interstitial germanium close to the interface of a HfO2/SiO2 bilayer on (001)-oriented Si0.75Ge0.25 biaxially strained to the Si lattice constant, 7.0 Å into the Si0.75Ge0.25 from interface 4, the lower (001) face of Si0.75Ge0.25 against SiO2, bonded to 2 Ge + 4 Si at charge +2, bonded to 3 Si at charge -2 | HSE06 hybrid DFT (remark: one site in one model; one charge is only metastable; not converged with the cell's size; this method missed its lab check) | vertical level above valence band of Si0.75Ge0.25 (charge -2 to -1): 0.90 eV | relaxation energy after the vertical transition (charge -2 to -1): 0.23 eV | mass-weighted displacement ΔQ between the charge states (-1/-2): 4.5 amu^½ Å
vacant Si site near the interface between a SiO2 overlayer and Si0.75Ge0.25(001) constrained to the in-plane lattice of Si, 5.0 Å deep in Si0.75Ge0.25 from interface 1, site coordinated by 1 Ge and 3 Si | HSE06 hybrid DFT (remark: one site in one model; not converged with the cell's size; this method missed its lab check; includes rebonding) | vertical level above valence band of Si0.75Ge0.25 (charge -1 to -2): 1.04 eV | relaxation energy after the vertical transition (charge -1 to -2): 0.31 eV | vertical level above valence band of Si0.75Ge0.25 (charge -2 to -1): 0.57 eV | relaxation energy after the vertical transition (charge -2 to -1): 0.16 eV | mass-weighted displacement ΔQ between the charge states (-1/-2): 3.4 amu^½ Å
N on Si's site near the interface of pseudomorphic Si0.75Ge0.25 on Si(001), 3.1 Å into the Si0.75Ge0.25 from interface 1, at a site bonded to 4 Si | HSE06 hybrid DFT (remark: one site in one model; this method missed its lab check; includes rebonding) | vertical level above valence band of Si0.75Ge0.25 (charge +1 to 0): 0.52 eV | relaxation energy after the vertical transition (charge +1 to 0): 0.41 eV | mass-weighted displacement ΔQ between the charge states (+1/0): 5.6 amu^½ Å